Calculated properties

MgCdCl4, sheet by vdW-DF => electron affinity (EA) 3.83 eV
SnSSe, sheet, +2% biaxial strain in its plane by SCAN (remark: doubtful) => electron affinity (EA) 5.51 eV
SnSiSSe3, freestanding sheet by revPBE (remark: doubtful) => electron affinity (EA) 5.55 eV
HfSn2S5Se, freestanding sheet by r2SCAN (remark: doubtful) => electron affinity (EA) 5.58 eV
WMoTe4, sheet, +1.5% uniaxial strain in its plane, at right angles to a shortest lattice vector, other dimensions held by PBE => electron affinity (EA) 3.68 eV
cadmium(II) chloride, freestanding sheet by HSE06 => electron affinity (EA) 3.54 eV
GeBiSbTe4, freestanding sheet by HSE06@PBE (remark: doubtful) => electron affinity (EA) 4.52 eV
Mo2SSe3, freestanding sheet, in-plane uniaxial ε = -1%, ⊥ shortest lattice translation by r2SCAN (remark: doubtful) => electron affinity (EA) 3.71 eV
Ti2Cl3Br3, freestanding sheet by r2SCAN (remark: doubtful) => electron affinity (EA) 5.18 eV
BiSbTe3, freestanding sheet, in-plane uniaxial ε = -0.75%, ⊥ shortest lattice translation by LDA => electron affinity (EA) 3.82 eV
CdAs2SnS6, freestanding sheet, lattice fixed to that of CdP2SnS6 by PBEsol => electron affinity (EA) 4.63 eV
rubidium fluoride, freestanding sheet by PBEsol => electron affinity (EA) 0.77 eV
HfSSe, freestanding sheet by HSE06 (remark: doubtful) => electron affinity (EA) 4.76 eV
bismuth trisulfide, freestanding sheet by PBE+D3(BJ) => electron affinity (EA) 5.53 eV
germanium(II) iodide, freestanding sheet by PBE => electron affinity (EA) 4.02 eV
molybdic oxide, freestanding sheet, biaxial strain ε∥ = +2% by LDA => electron affinity (EA) 6.80 eV
W2Mo2S5Se3, freestanding sheet, in-plane uniaxial ε = +1.2%, ⊥ shortest lattice translation by MS2 (remark: doubtful) => electron affinity (EA) 3.91 eV
hafnium disulphide, freestanding sheet, lattice fixed to that of PtS2 by PBEsol => electron affinity (EA) 5.26 eV
aluminium monoselenide, freestanding sheet, uniaxial Δa/a0 = +1.5% at fixed transverse dimensions, with a the shortest lattice vector by LDA => electron affinity (EA) 3.59 eV
Sn3PbS2Se2, freestanding sheet by optB88-vdW (remark: doubtful) => electron affinity (EA) 3.30 eV
GeBiInS4, freestanding sheet by PBE (remark: doubtful) => electron affinity (EA) 5.76 eV
Hf3ZrSe8, freestanding sheet, biaxial strain ε∥ = +2.25% by r2SCAN => electron affinity (EA) 4.95 eV
Bi2SeTe2, freestanding sheet, uniaxially strained in-plane by +2%, normal to a shortest lattice vector, remaining dimensions unchanged by PBEsol (remark: doubtful) => electron affinity (EA) 5.13 eV
tin(IV) sulfide, freestanding sheet, biaxial strain ε∥ = +1% by PBEsol => electron affinity (EA) 5.26 eV